{"formula": "Zr3TeS5", "case": "sheet", "xc": "SevenNet-l3i5 (machine-learned potential)", "remark": "doubtful: the cell and its end members may not have kept one structure", "mixing energy relative to isostructural ZrTe2 and ZrS2 sheets [meV per atom]": -11.20}